{"compound": "cubic Sc2O3", "space_group": "Ia-3", "system": "vacancy of O next to interstitial H, charge -1, C1 symmetry", "method": "HSE06 at r2SCAN's lattice", "H–Sc separation averaged over 2 neighbours of the defect's hydrogen atom (80-site supercell, single-k-point sampling) [angstrom]": 1.985}